Formula & Space group & Method & Remark & Top optical phonon [cm⁻¹] \\
\hline
GaN₂Y & No. 115 & LAK & without LO-TO splitting & 607 \\
WVN2 & P-6m2 & MACE-MPA-0 (machine-learned potential) & without LO-TO splitting & 450 \\